Calculations on InKP2S6 in Imm2 with LDA yield an E_f of -0.55 eV per atom.
With r²SCAN+SOC, we obtain for AlIn5Sb6 in P3m1 a cell volume per atom of 34.2 Å^3/atom.
Calculations on YGd3O4F4 in Cm with PBEsol yield a D_calc of 7.236 g/cm³, a mean distance to the closest neighbouring atom of 2.322 angstrom, an a-axis lattice constant of 12.91 angstrom, a b-axis length of 3.820 angstrom, a c-axis lattice parameter of 6.616 angstrom and a β (conventional cell) of 99.82 degrees.
Calculations on GaInScMg in Pmmm with OFR2 yield a cell volume per atom of 19.4 Å^3/atom.
Calculations on NiLaN in P42/mmc with MACE-MPA-0 (machine-learned potential) yield a cell volume per atom of 16.6 Å^3/atom.
Calculations on Al2B3As3Sb2 in Imm2 (at 8 GPa) with LDA yield a DOS within ~0.2 eV of EF of 0.189 states/eV per atom.
Calculations on GaHfSb in P4/nmm with PBEsol yield a DOS within ~0.4 eV of EF of 0.692 states/eV per atom and a highest zone-center phonon frequency of the computed cell of 185.6 1/cm.
With r²SCAN+SOC, we obtain for GeSi3 in P2/m a cell volume per atom of 20.7 Å^3/atom.
Calculations on Ti3Ru in Cmcm with BEEF-vdW yield an E_f of -0.36 eV per atom.
With r2SCAN, we obtain for Zn2Cd3MgSe6 in P3m1 a cell volume per atom of 26.3 Å^3/atom.
Calculations on MgTi2O4 in Fd-3m (-1% uniaxial strain along [001]) with HSE06 yield a cell volume per atom of 10.7 Å^3/atom.
Calculations on Zn3Hg2Cd3S8 in P3m1 (-1% biaxial strain in the (0001) plane) with HSE06 (remark: without LO-TO splitting) yield a highest-frequency Γ mode without LO–TO splitting of 337 1/cm.
With HSE06, we obtain for GaCoGe in F-43m a K0 of 144 GPa.
Calculations on Al3CuRh2 in P4/mmm with r2SCAN yield a ρλ product along [001] of 13.21 10⁻¹⁶ Ω m².
With r2SCAN, we obtain for Zn3HgCd2S6 in P3m1 (remark: doubtful) an ε∞ (isotropic average) of 5.947 and a mean long-wavelength refractive index of 2.439.
Calculations on Bi3SbSe2Te4 in R3m with HISS yield a calculated min. direct gap of 1.018 eV.
Calculations on Ga4InSb3P2 in Imm2 with PBEsol yield a longitudinal sound speed in the polycrystalline material of 4.443 km s⁻¹, a transverse sound velocity vt of the polycrystalline aggregate of 2.531 km s⁻¹ and a Debye characteristic temperature from elastic data of 282.9 K.
Calculations on AlBN2 in Pmn21 with PBEsol (remark: without LO-TO splitting) yield a highest-frequency Γ mode without LO–TO splitting of 994 1/cm.
With r2SCAN, we obtain for WCd2MgO6 in R3 (+1.5% shear strain between [0001] and [11-20]) a calculated min. direct gap of 3.086 eV.
With LC-ωPBE, we obtain for Li2Pb2S3 in C2/m a Debye characteristic temperature from elastic data of 221.9 K.
With r2SCAN, we obtain for Sc2MgO4 in Cmcm an electron effective mass m* of 1.13 mₑ.
Calculations on GaIn2Sb3 in P3m1 with PBEsol yield a cell volume per atom of 32.6 Å^3/atom.
With SevenNet-l3i5 (machine-learned potential), we obtain for Ga4AlP2As3 in R3m a K0 of 66 GPa.
With PET-MAD-S 1.6 (machine-learned potential), we obtain for LuNbSe4 in P2/c a Debye characteristic temperature from elastic data of 234.3 K.
Calculations on Ga3InP2As2 in R3m with PET-MAD-S 1.6 (machine-learned potential) yield a cell volume per atom of 22.9 Å^3/atom.
With PBEsol, we obtain for ilmenite nickel(II) titanate (-1.5% uniaxial strain along [0001], other dimensions held) (remark: not the ground state) a lowest q = 0 optical phonon frequency ν_opt (minus sign if imaginary) of 199.5 1/cm.
With HSE06, we obtain for ZrHf2Se5S in Cm a calculated bandgap of 1.16 eV.
With HSE06, we obtain for Cs2SeI4 in I4/mmm a calculated bandgap of 2.57 eV.
With SOGGA, we obtain for Al2B3P4Sb in R3m an E_f of -0.05 eV per atom.
With TPSS, we obtain for AuPdPtLa in Pmmm a DOS within ~0.2 eV of EF of 0.272 states/eV per atom and a Fermi velocity averaged over the Fermi surface of 4.831 10⁵ m/s.
With MACE-MPA-0 (machine-learned potential), we obtain for Zn2Si2PSb3 in C2 an E_f of -0.04 eV per atom.
Calculations on GaNi8 in I4/mmm with r2SCAN yield a cell volume per atom of 10.8 Å^3/atom.